Simulation summary

We ran DFT-r2SCAN on ordered Hg0.4Zn0.6Se0.2S0.6Te0.2 (space group Pm, No. 6) and found that its mixing energy relative to Hg2Zn3Se4Te and Hg2Zn3S4Te in the R3m structure is -2.036 meV atom⁻¹. We ran SevenNet-l3i5 (machine-learned potential) on Ag2In3Bi (space group Fmm2) and found that its V/N is 25 Å³/atom. We ran DFT-r2SCAN on a neutral Pd-on-Cu antisite (site 3 of 4) in Sc3PdCu8 (space group P3m1) (36-atom cell, from the pure elements) and found that its defect formation enthalpy ΔH_f is -0.8 eV. We ran PBEsol+DMFT on FeP (space group C2/m, No. 12) and found that its max. long-lived d moment (PM state) is 0.226 Bohr magnetons, its largest equal-time local magnetic moment of any d shell is 1.655 Bohr magnetons and its ratio of the quasiparticle effective mass to the band mass is 1.383. When the (100) surface plane of Ag5Al4 (space group I4/mmm, No. 139) (8.7 Å film) is calculated with DFT-r2SCAN, the mean nearest-neighbour distance is 2.769 angstrom, the geometric slab thickness excluding atomic radii is 7.397 angstrom and the closest atom–atom distance is 2.715 angstrom. When the (11-20) surface plane of ordered ScP0.5As0.5 (space group P63/mmc, No. 194) (7.5 Å film) is calculated with DFT-PBEsol, the density of states within about 0.2 eV of the Fermi energy is 0.125 states/eV per atom. We ran DFT-PBEsol on Mn2Fe5Ni7 (space group P4/mmm) and found that its density of states within about 0.4 eV of the Fermi energy is 1.034 states/eV per atom, its spin polarization around the Fermi energy is 5.17 %, its G_H is 111.8 GPa, its Young's modulus (Voigt–Reuss–Hill average) is 284.1 GPa, its elastic stiffness constant C11 is 400.6 GPa and its elastic stiffness constant C12 is 44.17 GPa. When a neutral V_Ga center in Ni2GaGeO6 (space group R3, No. 146) (40-atom cell) is calculated with OFR2, the density of states within about 0.4 eV of the Fermi energy is 0.170 states/eV per atom, the spin polarization around the Fermi energy is 63.09 %, the total magnetization of the cell is 9 Bohr magnetons and the maximum local spin moment is 1.350 Bohr magnetons. When the (10-10) surface plane of Os2B3 (space group P63/mmc, No. 194) (7.6 Å film) is calculated with DFT-r2SCAN, the surface energy per unit area is 2.7 J m-2. We ran DFT-HSE06 on Ti2VSi6 (space group C222, No. 21) (remark: doubtful: it includes the strain energy of another functional's geometry) and found that its formation energy per atom is -0.6 eV atom⁻¹. We ran rev-vdW-DF2 on a Ti_Zr center (site 4 of 4) in Zr5Te6 (space group P-3m1, No. 164) (1 in 15) (remark: doubtful: it includes the strain energy of another functional's geometry) and found that its energy of substitution is 0.5 eV. We ran DFT-r2SCAN on a Hf_Zr center (next to 6 C) in Zr8In2C3N3 (space group P-3m1, No. 164) (1 in 24) and found that its energy of substitution is -0.1 eV. When a neutral Bi_Sn center in In9Sn2Bi (space group P4/mmm, No. 123) (24-atom cell) is calculated with DFT-HSE06 (remark: doubtful: the cells may differ in a second way, such as a distortion that only some of them made, so their differences needn't come from the stated change), the density of states within about 0.4 eV of the Fermi energy is 0.441 states/eV per atom. When Mg9AgIn2 (space group P4/mmm) is calculated with DFT-HSE06, the density of states within about 0.4 eV of the Fermi energy is 0.363 states/eV per atom. When ordered Li3AcAs1.5P0.5 (space group Cm, No. 8) is calculated with r²SCAN+D3(BJ)-ATM, the hole eff. mass (directional harmonic avg.) is 0.390 m0 and the mixing energy relative to Li3AcP2 and Li3AcAs2 in the P-3m1 structure is 1.858 meV atom⁻¹. When MgCdZn4O6 (space group C2/m, No. 12) is calculated with MACE-MPA-0 (machine-learned potential), the V/N is 11 Å³/atom. We ran DFT-r2SCAN on the (010) surface plane of Ti2CrCN2 (space group Immm, No. 71) (8.3 Å film) and found that its vacuum work function is 3.6 eV. We ran DFT-HSE06 on a Bi_Zn center (next to 4 S) in ordered Cd0.25Zn0.75S0.5Se0.5 (space group R3m, No. 160) (1 in 12) and found that its computed max. energy gap near E_F is 0.981 eV, its computed energy gap between occupied and unoccupied states is 0.609 eV, its total magnetization of the cell is 1 Bohr magnetons and its maximum local spin moment is 0.316 Bohr magnetons. When CsAgCdTe2 (space group I-4m2, No. 119) is calculated with DFT-PBEsol, the computed VBM–CBM gap is 1.0 eV. We ran DFT-r2SCAN on Be3Zn3SiGe5As12 (space group C2) and found that its average distance from Si to its 4 nearest neighbors is 2.379 angstrom and its average distance from Ge to its 4 nearest neighbors is 2.438 angstrom. When ordered Mg0.2Cd0.8O (space group I4/m, No. 87) is calculated with HSE12, the computed lowest direct band-gap energy E_dir is 3.070 eV. We ran DFT-HSE06 on the (100) surface of YGe3 (space group Cmcm) (4.0 Å film) and found that its computed VBM–CBM gap is 0.0 eV. We ran DFT-PBEsol on TbNiBC (space group P4/nmm, No. 129) and found that its lattice parameter a is 3.509 angstrom and its cell parameter along the c axis is 7.473 angstrom. We ran DFT (LDA) on a neutral Zn-on-Te antisite in Zn4Se3Te (space group I-42m) (32-atom cell, from the pure elements) (remark: doubtful: it includes the strain energy of another functional's geometry) and found that its defect formation enthalpy ΔH_f is 5.0 eV. We ran DFT (LDA) on CaGaBSnO6 (space group R3) and found that its formation energy per atom is -2.3 eV atom⁻¹. When a Te_S center in Mg3S2Se (space group Immm, No. 71) (1 in 18) is calculated with r²SCAN+D3(BJ)-ATM, the computed max. energy gap near E_F is 2.706 eV and the computed energy gap between occupied and unoccupied states is 2.706 eV. We ran DFT-HSE06 on triclinic CuWO4 (remark: not the ground state; doubtful) and found that its computed max. energy gap near E_F is 2.861 eV. In the lab, CuWO4 (P-1) shows a band gap of 2.3 eV. When HfZr4Ag (space group P4/mmm) is calculated with OFR2 (remark: doubtful: it includes the strain energy of another functional's geometry), the formation energy per atom is 0.0 eV atom⁻¹. When an In_Sn center in Ca5Sn2Sb (space group Fmmm, No. 69) (1 in 8) is calculated with HISS, the density of states within about 0.4 eV of the Fermi energy is 0.273 states/eV per atom. When Ga4NPAs2 (space group I-42m, No. 121) is calculated with AM05, the formation energy per atom is -0.3 eV atom⁻¹. We ran HISS+SOC on CsBeF3 (space group P212121, No. 19) and found that its computed VBM–CBM gap is 9.9 eV. When the (100) surface plane of MgSc2Au2 (space group P4/mbm, No. 127) (19.1 Å film) is calculated with DFT-PBEsol (remark: doubtful: the cells may differ in a second way, such as a distortion that only some of them made, so their differences needn't come from the stated change), the density of states within about 0.2 eV of the Fermi energy is 0.749 states/eV per atom.